DFT results

[r2SCAN] LaBaO2Br (I4mm) (remark: doubtful: two programs disagree under PBEsol): average of the 4 shortest interatomic distances from the Ba site = 2.549 Å